Simulation summary

At the r2SCAN+rVV10 level, a gain peak (mostly the O-H stretch of hydrogen-bonded OH bonded to Hf and Si) in the infrared difference spectrum (after less before, reacting groups only, field normal to the surface, 20 cm-1 line width) of the step O-H* + (O)2Hf(NEtMe)2* → (O)3Hf(NEtMe)* + HNEtMe (earlier: Hf(NEtMe)4 binds at O-H and loses NEtMe as HNEtMe, then the grafted group loses NEtMe as HNEtMe to another O-H) on amorphous SiO2 with 4.1 OH per nm² (1.5 nm² cell) (remark: such values missed their lab check in r2SCAN+rVV10; one small patch, and a learned potential made the glass; the product may have lower forms) shows a harmonic frequency of 3571 cm⁻¹.
According to r2SCAN+rVV10, the band of the antisymmetric C-H stretch of CH3 bonded to N (2 modes per cell) at the reacting site after the step NMe2* → MeN=CH2* + H* (earlier: NMe2 is adsorbed alone) on clean Ru(0001) (1.0 nm² cell) (remark: such values missed their lab check in r2SCAN+rVV10; the product may have lower forms) has a harmonic vibrational frequency (intensity-weighted average) of 3016 cm⁻¹, an anharmonicity-corrected wavenumber (Morse model) of 2883 cm⁻¹ and a harmonic vibrational frequency upon H-to-D isotopic substitution of 2231 cm⁻¹.